First-principles data

We ran PBEsol on platinum nickel germanide (Pt2NiGe4) in R-3m, No. 166 and found that its lowest optical-branch frequency at the BZ center (negative for an imaginary mode) is 44.80 cm⁻¹.

We ran PBEsol on Sc3Ir2Co in Cmmm and found that its lowest optical-branch frequency at the BZ center (negative for an imaginary mode) is 96.26 cm⁻¹.

When Mg4Pd2Ag3 intermetallic in P-3m1, No. 164 is calculated with EAM (force field), the lowest optical-branch frequency at the BZ center (negative for an imaginary mode) is 56.77 cm⁻¹.

When Ag3Zn3Ga2 intermetallic in C2/m, No. 12 is calculated with PET-OMAD-S (machine-learned potential) (remark: doubtful: it relaxed to a cell whose proportions differ from the given one's by over 8%), the lowest optical-branch frequency at the BZ center (negative for an imaginary mode) is 45.68 cm⁻¹.

We ran SevenNet-0 (machine-learned potential) on GeHfO3 in R3m, No. 160 and found that its lowest optical-branch frequency at the BZ center (negative for an imaginary mode) is 136.7 cm⁻¹.

We ran PET-OMat-S (machine-learned potential) on MgRuIrSn intermetallic in F-43m, No. 216 and found that its lowest optical-branch frequency at the BZ center (negative for an imaginary mode) is 141.3 cm⁻¹.

When calcium rhodium nickel silicide (CaRhNiSi2) in I-4m2, No. 119 is calculated with PBEsol, the lowest optical-branch frequency at the BZ center (negative for an imaginary mode) is 174.8 cm⁻¹.

We ran EAM (force field) on Ta2Mo intermetallic in P-3m1, No. 164 and found that its lowest optical-branch frequency at the BZ center (negative for an imaginary mode) is 98.31 cm⁻¹.

When BaIrNiCu intermetallic in R3m, No. 160 is calculated with PBEsol, the lowest optical-branch frequency at the BZ center (negative for an imaginary mode) is 49.25 cm⁻¹.

We ran SevenNet-l3i5 (machine-learned potential) on Mn3Ga2Al2 in C2/m and found that its lowest optical-branch frequency at the BZ center (negative for an imaginary mode) is 117.8 cm⁻¹.

We ran SevenNet-l3i5 (machine-learned potential) on Sr2Pt2Sn intermetallic in C2/c, No. 15 and found that its lowest optical-branch frequency at the BZ center (negative for an imaginary mode) is 50.15 cm⁻¹.

When TiIrZn2 intermetallic in P21/m, No. 11 is calculated with PET-MAD-S 1.6 (machine-learned potential), the lowest optical-branch frequency at the BZ center (negative for an imaginary mode) is 58.51 cm⁻¹.

We ran PBEsol on WCo2Pt in I-4m2 and found that its lowest optical-branch frequency at the BZ center (negative for an imaginary mode) is 148.5 cm⁻¹.

We ran MACE-MPA-0 (machine-learned potential) on NiCu2Al2 intermetallic in Cm, No. 8 and found that its lowest optical-branch frequency at the BZ center (negative for an imaginary mode) is 129.8 cm⁻¹.

We ran PET-MAD-S 1.6 (machine-learned potential) on PdSbF6 in Fm-3m and found that its lowest optical-branch frequency at the BZ center (negative for an imaginary mode) is 25.29 cm⁻¹.

When MoCo2Ni in I-4m2 is calculated with PET-OMat-S (machine-learned potential), the lowest optical-branch frequency at the BZ center (negative for an imaginary mode) is 172.7 cm⁻¹.